Simulation summary

r2SCAN with HSE06 band edges run on B-Ta₂O₅, Mo replacing Ta (Mo_Ta) finished: (1+/0) CTL above the VBM = 3.04 eV, (1+/0) CTL below the CBM = 1.65 eV, (0/1-) CTL above the VBM = 3.50 eV, (0/1-) CTL below the CBM = 1.19 eV, (1-/2-) CTL above the VBM = 3.66 eV, (1-/2-) CTL below the CBM = 1.03 eV
DD-RSH-CAM run on ordered Hf₀.₂₅Zr₀.₇₅O₂ [P1, No. 1], vacancy on the O sublattice (V_O), site 1a at 0.34 0.36 0.4 (remark: further charges may be stable) finished: ZPL (h⁺ capture at q = +1) = 4.23 eV, E_rel (h⁺ capture at q = +1) = 1.05 eV, avg. phonon energy (h⁺ capture at q = +1) = 54 meV, lower bound on the Huang–Rhys factor S for hole capture in charge state +1 = 19.3, classical barrier for nonradiative hole capture in charge state +1 = 2.40 eV, photoluminescence peak energy for radiative recombination of a valence-band hole with the defect in charge state +1 = 3.18 eV
HSE run on AlN, interstitial Ru diffusion, wurtzite, doubly positive (remark: this method missed its lab check) finished: migration barrier in the (0 0 1) plane = 3.46 eV
r2SCAN+rVV10 run on CaSb₂F₈(110) slab [C2/m, No. 12], F termination above F and Sb finished: E_surf = 0.28 J/m²
HSE run on ScAuBaTe₃(001) slab [P2₁/m, No. 11], Te termination above Te and Sc, from the bulk band edges finished: E_vac − E_VBM = 4.95 eV
HSE run on Ca(NH₂SO₃)₂·4H₂O [C2/c, No. 15] finished: theoretical monolayer band gap = 6.65 eV
r²SCAN run on AlCu₂BSe₄(110) slab [I-4, No. 82], CuBSe₂ termination above Se and, on the other side, Se termination above CuAl finished: average surface formation energy = 0.39 J/m², energy separation of unfilled surface states below the conduction-band bottom = 0.67 eV, average isotropic surface stress (positive = tensile) = 0.8 N/m
HSE run on fluorite-type BaCl₂(111) slab, Cl termination above Ba, from the bulk band edges finished: E_vac − E_VBM = 8.13 eV
HSE run on GaIn₂Cu₃Se₆ [C2, No. 5], vacancy on the Cu sublattice (V_Cu), site 2a at 0 0 0 finished: (0/1-) CTL above the VBM = 0.04 eV, (0/1-) CTL below the CBM = 0.91 eV
r2SCAN+rVV10 with HSE06 band edges run on MgZnTeSe [R3m], Li on Zn's site, in the growth that favours it most finished: defect formation energy E^f for a mid-gap Fermi level = 0.01 eV
PBE0 run on monoclinic HfO₂ [P2₁/c, No. 14], S–vacancy complex (S_O–V_Hf) (remark: S_O–v_Hf(0) can rearrange into a lower defect; S_O–v_Hf can rearrange into a lower defect) finished: (0/2-) CTL above the VBM = 3.70 eV
r²SCAN run on GdPt4In [F-43m], (111) surface, ending in In over Pt and, on the other side, ending in 3 Pt over Gd finished: average surface formation energy = 1.42 J/m², average isotropic surface stress (positive = tensile) = 1.4 N/m